Within r2SCAN+rVV10, the sodium silver titanium bromide NaAgTiBr6 (P312) is found to have a shortest Ti–Br distance of 2.52 angstrom, a shortest Ag–Br distance of 2.81 angstrom and a shortest Na–Br distance of 2.95 angstrom. Within r2SCAN meta-GGA, Ti2MoPt (P4/mmm) is found to have a shortest Ti–Mo distance of 2.72 angstrom and a shortest Ti–Pt distance of 2.72 angstrom. intermetallic Zr2RhAu6 (C2/m) was studied in r2SCAN meta-GGA, where its shortest Zr–Rh distance equals 2.72 angstrom and its Au–Au nearest-neighbor distance equals 2.80 angstrom. FrRu2O8 (R-3m) was studied in r2SCAN meta-GGA, where its shortest Ru–O distance equals 1.70 angstrom and its shortest Fr–O distance equals 3.19 angstrom. Within r2SCAN+rVV10, the lithium silver strontium chloride LiAgSrCl4 (Imma) is found to have a shortest Ag–Cl distance of 2.53 angstrom, a shortest Li–Cl distance of 2.62 angstrom and a shortest Sr–Cl distance of 2.85 angstrom. Within r2SCAN meta-GGA, the scandium molybdenum rhodium boride Sc2MoRh5B2 (P4/mbm) is found to have a shortest Rh–B distance of 2.17 angstrom, a shortest Mo–Rh distance of 2.68 angstrom and a shortest Sc–B distance of 2.70 angstrom. Within r2SCAN meta-GGA, the palladium silver telluride Pd8AgTe2 (C2/m) is found to have a shortest Pd–Te distance of 2.59 angstrom and a shortest Pd–Ag distance of 2.76 angstrom. Within r2SCAN+U+rVV10, CsCrGe2Cl8 (P-3) is found to have a shortest Ge–Cl distance of 2.27 angstrom, a shortest Cr–Cl distance of 2.35 angstrom and a shortest Cs–Cl distance of 3.51 angstrom. Within r2SCAN meta-GGA, intermetallic Sr2CaZn3 (P4/mmm) is found to have a shortest Ca–Zn distance of 3.17 angstrom and a shortest Sr–Zn distance of 3.34 angstrom. Within r2SCAN+U, gadolinite-(Y) (Y2Be2FeSi2O10) is found to have a shortest Be–O distance of 1.59 angstrom, a shortest Si–O distance of 1.61 angstrom, a shortest Fe–O distance of 2.02 angstrom and a shortest Y–O distance of 2.31 angstrom. Within r2SCAN+U, the americium tungsten oxide AmWO4 (C2/c) is found to have a shortest W–O distance of 1.86 angstrom and a shortest Am–O distance of 2.38 angstrom. Within r2SCAN+rVV10, the francium sodium neodymium bromide Fr2NaNdBr6 (Fm-3m) is found to have a shortest Na–Br distance of 2.85 angstrom, a shortest Nd–Br distance of 2.86 angstrom and a shortest Fr–Br distance of 4.04 angstrom. AgMoCl6 (R-3) was studied in r2SCAN+U+rVV10, where its shortest Mo–Cl distance equals 2.36 angstrom and its shortest Ag–Cl distance equals 2.64 angstrom. Within r2SCAN+rVV10, the sodium lanthanum yttrium telluride Na4LaY3Te8 (R-3m) is found to have a shortest Y–Te distance of 3.10 angstrom, a shortest Na–Te distance of 3.16 angstrom and a shortest La–Te distance of 3.19 angstrom. Tl2NpO2F4 (C2/m) was studied in r2SCAN+U, where its shortest Np–O distance equals 1.79 angstrom, its shortest Np–F distance equals 2.19 angstrom and its shortest Tl–F distance equals 2.72 angstrom. Within r2SCAN meta-GGA, magnesium ultraphosphate (Cmce) is found to have a shortest P–O distance of 1.45 angstrom and a shortest Mg–O distance of 2.04 angstrom. Within r2SCAN meta-GGA, intermetallic Zr5Ru4Rh (P4/mmm) is found to have a shortest Zr–Ru distance of 2.81 angstrom and a shortest Zr–Rh distance of 2.83 angstrom. Within r2SCAN+U, Sr2Cu(BO3)2 (C2/m) is found to have a shortest B–O distance of 1.35 angstrom, a shortest Cu–O distance of 1.95 angstrom and a shortest Sr–O distance of 2.52 angstrom. Within r2SCAN meta-GGA, intermetallic Zr5Ni (P4/mmm) is found to have a shortest Zr–Ni distance of 2.78 angstrom and a Zr–Zr nearest-neighbor distance of 3.16 angstrom. the cesium silver gold bromide Cs6AgAu2Br3 (C2/m) was studied in r2SCAN+rVV10, where its shortest Cs–Br distance equals 3.56 angstrom, its shortest Cs–Au distance equals 3.61 angstrom and its shortest Cs–Ag distance equals 3.67 angstrom. CuZn2AsO6 (C2/c) was studied in r2SCAN meta-GGA, where its shortest As–O distance equals 1.77 angstrom, its shortest Cu–O distance equals 1.86 angstrom and its shortest Zn–O distance equals 1.93 angstrom. intermetallic YMgZn5 (Pnma) was studied in r2SCAN meta-GGA, where its Zn–Zn nearest-neighbor distance equals 2.49 angstrom, its shortest Mg–Zn distance equals 2.74 angstrom and its shortest Y–Zn distance equals 2.99 angstrom. Pd6AgGe (P4/mmm) was studied in r2SCAN meta-GGA, where its shortest Pd–Ge distance equals 2.67 angstrom, its Pd–Pd nearest-neighbor distance equals 2.67 angstrom and its shortest Pd–Ag distance equals 2.80 angstrom. Within r2SCAN meta-GGA, RbCmW2O8 (C2/c) is found to have a shortest W–O distance of 1.78 angstrom, a closest curium–oxygen separation of 2.36 angstrom and a shortest Rb–O distance of 2.91 angstrom.